Calculated properties

cubic Ge (100)/cubic LaP (100) by r2SCAN+rVV10 -> W_sep 1.21 J/m^2, minimum distance across the interface d_min 2.39 Å, dipole potential step across the interface 1.16 eV
cubic PdCu3 (100)/rock-salt HoAs (100) by r2SCAN+rVV10 -> W_sep 2.24 J/m^2, minimum distance across the interface d_min 2.55 Å, Φ(PdCu3) − Φ(HoAs) 0.918 eV
I-42d CuBSe2(110) on Pa-3 RuSe2(100) by r2SCAN+rVV10 -> W_sep 0.389 J/m^2, minimum distance across the interface d_min 2.08 Å, dipole potential step across the interface 0.00816 eV
monoclinic Nb2O5 (100)/rhombohedral CaPdF6 (01-12) by r2SCAN+rVV10 -> W_sep 0.937 J/m^2, minimum distance across the interface d_min 2.18 Å, dipole potential step across the interface -0.246 eV
Fm-3m ScSb(100) on Immm Na2PtO2(010) by r2SCAN+rVV10 (remark: this method failed a lab check: work of separation) -> W_sep 0.919 J/m^2
bcc Na (100)/orthorhombic MoO3 (100) by r2SCAN+rVV10 (remark: this method failed a lab check: work of separation) -> W_sep 2.50 J/m^2
β-BeO2H2 (011)/orthorhombic Ca2Ge (001) by r2SCAN+rVV10 -> W_sep 0.757 J/m^2, minimum distance across the interface d_min 2.06 Å, dipole potential step across the interface -0.635 eV
F-43m BN(110) on Pnma InSbS3(001) by r2SCAN+rVV10 -> W_sep 0.327 J/m^2, minimum distance across the interface d_min 2.13 Å, dipole potential step across the interface 0.716 eV
orthorhombic LaRh (010)/orthorhombic SrNbO3 (010) by r2SCAN+rVV10 -> W_sep 2.85 J/m^2, minimum distance across the interface d_min 2.62 Å, Φ(LaRh) − Φ(SrNbO3) 0.857 eV
I41/a HfGeO4(001) on P-3m1 Pr2O2Se(0001) by r2SCAN+rVV10 -> W_sep 0.742 J/m^2, minimum distance across the interface d_min 2.01 Å, dipole potential step across the interface 0.779 eV
enargite-type Cu3PSe4 (010)/rhombohedral RbLaO2 (0001) by r2SCAN+rVV10 -> W_sep 0.338 J/m^2, minimum distance across the interface d_min 3.47 Å, dipole potential step across the interface 2.56 eV
WC-type MoP (10-10)/rutile CoF2 (110) by r2SCAN+rVV10 (remark: this method failed a lab check: work of separation) -> W_sep 0.616 J/m^2